DFT-HSE06 run on AuSn₂Sb in R3̄m, (112̄0) face, 4.2 Å thick film finished: calculated band-gap energy = 0.00 eV